First-principles data

Formula	Case	Theory	Remark	Energy of the final state relative to the neutral passivated site alone and H2 in the gas [eV]
undercoordinated Si atom with one dangling bond and one bond each to Ge, O and Si in the vicinity of the interface of SiO$_{2}$ with strained Si$_{0.5}$Ge$_{0.5}$(001) lattice-matched to Si	0.7 Å into the Si0.5Ge0.5 from interface 2, total charge 0, reaction: Si-H + H′2 → Si-H′ + HH′	HISS	one path at one site in one model; the products have a lower arrangement; the same calculation in HSE06 missed its lab check	0.85
dangling bond on an As atom back-bonded to one As, one Ga and one In, near the interface between Al$_{2}$O$_{3}$ and In$_{0.5}$Ga$_{0.5}$As(001) terminated by As	1.4 Å into the In0.5Ga0.5As from interface 2, the lower As-terminated (001) face of In0.5Ga0.5As against Al2O3, total charge 0, reaction: As-H + H′2 → As-H′ + HH′	HISS	one path at one site in one model; an end point may not be fully relaxed; not checked against measurements	0.16